| compound | space group | system | theory | remark | result |
|---|---|---|---|---|---|
| niobium trialuminide | I4/mmm, tetragonal | random vacancies on the Al sublattice, D0_22 phase, defects on 4% of Al sites, or 3.1 per 100 total sites | GGA-PBEsol | - | typical spacing from one niobium atom to the closest other niobium atom 3.78 angstrom; typical nearest-neighbor distance from Nb to Al 2.68 angstrom; typical spacing from one aluminum atom to the closest other aluminum atom 2.69 angstrom |
| Al,Y-codoped polar orthorhombic (Pca2_1) Hf0.5Zr0.5O2 with Al on 3.12% and Y on 3.12% of the cation sites and compensating vacancies on 1.56% of the O sites | - | relaxed lattice parameters and positions (zero stress), one Hf15Zr15AlYO63 SQS, no configurational averaging | HSE | not checked against measurements | bulk modulus (Voigt–Reuss–Hill average) 198 GPa; Hill shear modulus, GH 100 GPa |
| GaAl7N8 | Cm, monoclinic | Ti_{Ga}, ordered compound, μi set to the pure elements | rev-vdW-DF2 with HSE06 band edges | not checked against measurements | midgap formation energy -1.53 eV; favoured charge state with the Fermi energy at the middle of the band gap 1 e |
| gas-phase reaction TaMe5 + HF → TaMe4F + CH4 | - | - | PBE0-D3(BJ) | not checked against measurements; the reactants first form a complex; the barrier from the reactants' complex may be much higher | enthalpy of activation, ΔH‡, at T = 298 K for a single step, with separated reactants as the zero of enthalpy -9.8 kJ/mol; Eyring activation entropy of one step at 298 K and 1 bar, with separated reactants as reference -148 J/(mol K) |
| diffusion of oxygen along the Σ5 (310)[001] symmetrical tilt grain boundary in body-centered cubic molybdenum | - | - | RPBE | the same calculation in r2SCAN missed its lab check | substitutional oxygen energy relative to the most stable oxygen state there 1.09 eV; relative energy of interstitial O, referenced to the most stable O state there 0.00 eV |
| a-SiO2 (4.1 OH/nm²) | - | reaction O-H* + HfCl4 → O-HfCl3* + HCl at a full inhibitor layer of butyl(dimethylamino)dimethylsilane (bound by SiMe2(nBu)(NMe2) + H* → SiC6H15* + C2H7N; 2.1 per nm²), less one molecule per cell,, slab cell with a surface area of 1.45 nm² | r2SCAN+rVV10 | not checked against measurements; one patch of a glass that a learned potential made; the slab has a lower form | energy of the transition state with respect to the separated reactants -0.35 eV; Ea from the adsorbed state 0.58 eV; ΔETS = ETS(with inhibitor) − ETS(without inhibitor), best site on each surface 0.38 eV; reaction energy to the adsorbed products, relative to the separated reactants -0.67 eV; reaction energy from the separated reactants to the separated products -0.32 eV |
| the aqueous reaction SiF(SiH3)3 + NH3 → HF + Si(NH2)(SiH3)3 | - | undissociated molecules at 1 mol/L in pure water, no explicit solvent | ωB97M-V/SMD//B3LYP-D4 | checked against only a few measurements; the continuum hydrates HF too weakly | reaction free energy at 25 °C 66.4 kJ/mol; electronic reaction energy ΔE 65.4 kJ/mol |
| β-Si3N4(0001) terminated with 6.0 OH nm⁻² and 6.0 NH nm⁻² | - | ordered monolayer of the silanetriol C8H20O3Si (O-H* + R-Si(OH)3 → O-Si(OH)2R* + H2O, R = octyl), 4 molecules per square nanometre, with 2 in the computational cell | r2SCAN+rVV10 on rev-vdW-DF2 geometries | not checked against measurements; the silanes aren't cross-linked | energy of reaction per attached molecule starting from the unfunctionalised substrate and the gas (negative if downhill) -1.00 eV |
| bare W(110) | - | reaction Mo(NMe2)4 → Mo(NMe2)3* + NMe2* (Mo(NMe2)4 = tetrakis(dimethylamido)molybdenum) at a full inhibitor layer of butanethiol (bound by BuSH → C4H9* + S* + ½ H2; 2.7 per nm²), 1.48 nm² cell | r2SCAN+rVV10 | not checked against measurements; an unconfirmed saddle; the inhibitors move aside, over an unknown barrier | energy of the transition state with respect to the separated reactants 0.82 eV; Ea from the adsorbed state 1.79 eV; ΔETS = ETS(with inhibitor) − ETS(without inhibitor), best site on each surface 5.63 eV |
| the gas-phase ion-pair formation e⁻ + tmeda → (CH3)2NCH2CH2⁺ (rearranged) + NMe2⁻ + e⁻ | - | parent molecule: tetramethylethylenediamine | r2SCAN-D4//ωB97X-D3(BJ) | not checked against measurements | 0 K thermochemical limit for the reaction 7.27 eV |
| gas-phase ion-pair formation e⁻ + Se(SiMe3)F → Se(SiMe3)⁺ + F⁻ + e⁻ | - | - | ωB97M-V//ωB97X-D3(BJ) | not checked against measurements | 0 K thermochemical limit for the reaction 8.40 eV |
| indium zinc oxide (amorphous, 5 In per 1 Zn) | - | O atom (bonded to 4 In; 3.04 Å from the defect) at an O vacancy holding one H (charge +1; as H on metal; the missing O was bonded to 3 In; nearest metals In at 2.1 Å, In at 2.3 Å, In at 2.5 Å, In at 3.1 Å and In at 3.2 Å) | r²SCAN | not checked against measurements; a learned potential made the glass; without the cell's charged background, about 0.2 eV higher per unit of positive charge; with the core hole its sign may differ | initial-state ΔBE(O 1s) vs. the O mean in the defect-free film 0.42 eV; O 1s BE shift (initial state only, same atom, defective minus pristine) 0.02 eV |
| zinc blende ZnS | - | Sn_{Zn}, total spin moment of 1 μB in the +1 charge state and 0 μB in the 0 charge state | HSE | such values missed their lab check | emission linewidth at 0 K for electron capture by the +1 charge state 0.21 eV; free-to-bound emission linewidth at 0 K (hole capture in charge state 0) 0.24 eV |
| copper | Fm-3m, cubic | Al impurity on the (111) surface, Al adatom attached to the close-packed B-type step (triangular microfacet) of unreconstructed vicinal (332), terrace width 11.7 Å, one Al per 7.6 Å of step | GGA-PBEsol | converged only to about 0.04 eV | ΔΦ relative to the clean surface 0.00 eV |
| the gas-phase dissociative ionization e⁻ + WFCl3 → WCl3 + F⁺ + 2 e⁻ | - | - | r2SCAN-D4//ωB97X-D3(BJ) | not checked against measurements | 0 K thermochemical limit for the reaction 22.77 eV |
| low-density a-InGaZnO4 (ρ = 4.75 g/cm³) | - | O atom (bonded to 1 In, 1 Ga and 1 Zn; 2.71 Å from the defect) at an O vacancy (charge +2; the missing O was bonded to 1 In, 1 Ga and 1 Zn; nearest metals Zn at 2.3 Å, In at 3.3 Å, Ga at 3.3 Å and In at 3.6 Å) | LAK on r2SCAN geometries | such values missed their lab check; a learned potential made the glass | electric quadrupole coupling constant C_Q of the O-17 nucleus 4.62 MHz |
| interstitial H in amorphous In-Ga oxide (In:Ga = 1:5) | - | 180-atom sample no. 4 | HSE06 + transition-state theory with r2SCAN prefactors | a learned potential made the glass; the activation energy is too high, to judge by measurements | log D (base 10, D in cm²/s) for the +1 charge state at 100 °C -19.3; log D (base 10, D in cm²/s) for the +1 charge state at 200 °C -15.5; log D (base 10, D in cm²/s) for the +1 charge state at 300 °C -13.0; log D (base 10, D in cm²/s) for the +1 charge state at 400 °C -11.2 |
| SiClF2_ad → SiF2_ad + Cl_ad on δ-Ni2Si (100) (Ni-terminated, axes b < a < c) | - | - | harmonic transition-state theory on rev-vdW-DF2 | this method missed its lab check on barriers | log10 of the rate constant of the forward reaction in s⁻¹ at 200 °C 8.3; log10 of the rate constant of the forward reaction in s⁻¹ at 300 °C 9.1; log10 of the rate constant of the forward reaction in s⁻¹ at 400 °C 9.6; log10 of the site-normalized backward rate constant in s⁻¹ at unit coverages, 300 °C 9.6 |
| ligand-exchange pathway from SiH(CH3)3 + SiH2Cl2 to SiCl(CH3)3 + SiH3Cl in the gas phase | - | - | transition-state theory with Eckart tunneling on ωB97M-V//ωB97X-D3(BJ) | not checked against measurements | common logarithm of the high-pressure limiting rate coefficient in cm³ molecule⁻¹ s⁻¹ at 100 °C -34.8; common logarithm of the high-pressure limiting rate coefficient in cm³ molecule⁻¹ s⁻¹ at 200 °C -30.4; common logarithm of the high-pressure limiting rate coefficient in cm³ molecule⁻¹ s⁻¹ at 300 °C -27.6; common logarithm of the high-pressure limiting rate coefficient in cm³ molecule⁻¹ s⁻¹ at 400 °C -25.5 |
| 4H-SiC(0001) surface covered with H atoms | - | neutral Ga atom on Si's site, lateral cell size 0.98 nm² | r2SCAN+rVV10 | a state is metallic, and so sensitive to the k-mesh | change in the cell's outward dipole (with Ga in the third atomic layer, from the slab with Ga in the fifth atomic layer) -0.04 e Å |
| Si-doped InAs (F-43m, 6.25% of As sites substituted, 1.1×10²¹ cm⁻³) | - | periodic impurity array (q = 0), undoped r2SCAN+rVV10 latt. params., w/o SOC | HSE06 on r2SCAN geometries | this method missed its lab check | increase in the optical gap ΔEg,opt 0.579 eV; optical effective mass of holes m*_opt 0.459 m₀; bare plasma energy 1.83 eV |
| O vacancy holding two H in amorphous In-Ga-Zn oxide (In:Ga:Zn = 4:2:3) | - | averaged across sites | DD-PBE0 | a learned potential made the glass; not checked against measurements; in r2SCAN it would probably ionise first at some sites; a larger cell would probably lower r2SCAN's barrier at most sites | smallest single-jump barrier from two H on metal atoms to molecular H2 in the 0 charge state 1.51 eV |
| clean ruthenium (0001) surface | - | reaction Ru(EtCp)(NC4H4) → C11H12NRu* + H* (by C-H scission; Ru(EtCp)(NC4H4) = (ethylcyclopentadienyl)(pyrrolyl)ruthenium) at a full inhibitor layer of acetic acid (bound by AcOH → C2H3O2* + ½ H2; 7.6 per nm²), less one molecule per cell,, in-plane cell area 1.57 nm², pressure of the gas 10 Pa | transition-state theory on optB88-vdW//r2SCAN+rVV10 | not checked against measurements; the top may be a constrained point on the way into the layer; with estimated vibrations | Arrhenius activation energy for reaction from the adsorbed state (250 °C) 1.74 eV; log10 of the forward rate constant from the adsorbed state (s⁻¹) at 250 °C -4.1; lg(k_rev/s⁻¹), T = 250 °C 8.2; log10 of the reactive sticking coefficient at 250 °C -15.6 |
| N_Se point defect in unsupported puckered 2D SnSe | - | - | HSE | a lower bound, as the guest's own compounds aren't counted; not checked against measurements | neutral defect formation energy (Sn-rich, N from N2 gas) 2.12 eV; neutral defect formation energy (Se-rich, N from N2 gas) 2.91 eV |
| surface reaction AlH3(ads) + ScI3(ads) → AlH3I(ads) + ScI2(ads) on Al/Sc-terminated Al3Sc(111) | - | - | r2SCAN+rVV10//rev-vdW-DF2 | this method puts whole depositions too far uphill; a pose with a barely broken bond is lower | ΔE_rxn (species adsorbed separately) 1.37 eV |
| gas-phase reaction Al(CH3CH(CH3)O)(CH3)2 + Si(CH3)(OSiH3)3 → Al(CH3)3 + Si(OSiH3)3(OCH(CH3)2) | - | second reactant: a molecular model of a methyl; surface modeled: a low-k organosilicate | transition-state theory with Eckart tunneling on ωB97M-V//ωB97X-D3(BJ) | not checked against measurements; another of the model's groups binds in the highest saddle, which may lie too low | common logarithm of the high-pressure limiting rate coefficient in cm³ molecule⁻¹ s⁻¹ at 100 °C -25.7; common logarithm of the high-pressure limiting rate coefficient in cm³ molecule⁻¹ s⁻¹ at 200 °C -24.1; common logarithm of the high-pressure limiting rate coefficient in cm³ molecule⁻¹ s⁻¹ at 300 °C -23.0; common logarithm of the high-pressure limiting rate coefficient in cm³ molecule⁻¹ s⁻¹ at 400 °C -22.2 |
| clean platinum (111) surface | - | reaction Ru(chd)(CO)3 → RuC9H8O3* (in which its Ru-C bond parts; Ru(chd)(CO)3 = tricarbonyl(1,3-cyclohexadiene)ruthenium), slab cell with a surface area of 1.07 nm² | RPBE//r2SCAN+rVV10 | not checked against measurements; its electronic state is in doubt | reaction energy to the adsorbed products, relative to the separated reactants -0.17 eV |
| breakdown of Ir(CH2CHCH2)2(CH2CHCH) already adsorbed on iridium (111) into Ir(CH2CHCH2)2* and CH2CHCH* | - | - | r2SCAN+rVV10//rev-vdW-DF2 | this method puts whole depositions too far uphill | ΔE_rxn (species adsorbed separately) -0.60 eV |
| In-Ga-Zn oxide (amorphous, 1:1:4 metal atomic ratio) | - | Zn atom (with a share of the trapped electrons; neighbours O at 1.94, 2.02 and 2.26 Å; nearest metal Ga at 2.62 Å; 1.51 Å from the defect) at an O vacancy (charge 0; the missing O was bonded to 1 In, 1 Ga and 1 Zn; nearest metals Ga at 1.4 Å, Zn at 1.5 Å, In at 2.8 Å, Ga at 3.3 Å and Zn at 3.5 Å) | LAK on r2SCAN geometries | such values missed their lab check; a learned potential made the glass | nuclear quadrupole coupling constant C_Q of ⁶⁷Zn 25.4 MHz; asymmetry ηQ of the quadrupole coupling tensor 0.68 |
| gas-phase dissociative ionization e⁻ + SeH(OiPr) → Se(OiPr)⁺ + H + 2 e⁻ | - | - | CCSD(T)//ωB97X-D3(BJ) | not checked against measurements | 0 K thermochemical limit for the reaction 11.36 eV |
| ligand-exchange pathway from MoBr4 + BH3 to MoHBr3 + BH2Br in the gas phase | - | - | ωB97X-D3(BJ) | - | ΔSr(T = 298 K, P = 1 bar) 33.8 J/(mol K); ZPE correction to ΔH_rxn 0.8 kJ/mol |
| Rh_Pt point defect in suspended monolayer 1T-PtSe2 | - | - | HSE | r2SCAN+rVV10 and HSE06 give different structures; such sites, shapes and spins missed their lab check | d(Rh–Se) to the nearest neighbour at q = +1 2.50 angstrom; q_Bader(Rh), charge state +1 0.27 e |